NaLaHfZrO6 in I-4 / HSE06@PBE / calculated bandgap 5.88 eV
TiHf2NbSe8 in Cmm2 / optB88-vdW / calculated bandgap 0.00 eV
Ta2O5 in Cmmm, +0.75% uniaxial strain along [010] / PBE0@PBE / calculated bandgap 4.67 eV; vs experiment: unstrained Ta2O5 (phase not stated): band gap 4.2 eV (300 K)
PbZnS2 in R3m / rev-vdW-DF2 / calculated bandgap 0.69 eV
rock-salt LiBr in Fm-3m / PBE0 / calculated bandgap 6.99 eV; vs experiment: band gap 7.6 eV (rock salt, mostly low-temperature values)
La2YLuO6 in Pm / r2SCAN meta-GGA / calculated bandgap 4.43 eV
ordered Hf0.5Zr0.5O2 in Cm / PBEsol+U / calculated bandgap 4.44 eV
ordered AlAs0.875Sb0.125 in Pm, (001) in-plane biaxial strain of +1% / HSE06@PBE / calculated bandgap 1.90 eV
ordered Ge0.125Si0.875C in R3m / HSE06 hybrid DFT / calculated bandgap 2.24 eV
TlGa3AlAs5 in R3m, in the TlGa3AlP5 lattice / DFT (PBEsol) (remark: doubtful: the gap is so narrow that the bands may be crossed or inverted) / calculated bandgap 0.08 eV
CuAu-ordered Ga0.5Al0.5N / DFT (PBEsol) / calculated bandgap 2.80 eV
NbWS2Se2 in Pm, ε = +1.5% along [010], all other strain components zero / GFN1-xTB (tight binding) / calculated bandgap 0.00 eV
Co6Zn2CSe in P4/mmm / DFT (PBEsol) / calculated bandgap 0.00 eV
Hf4S5Se3, sheet / MS2 / calculated bandgap 1.01 eV
zinc blende AlAs, ε_[111] = -1%, uniaxial / HSE06@PBE / calculated bandgap 2.07 eV; vs experiment: unstrained AlAs (zincblende, F-43m): band gap 2.15 eV (298 K)
Mo2SeTe3 in P3m1, at 2 GPa / PBE0@PBE / calculated bandgap 1.47 eV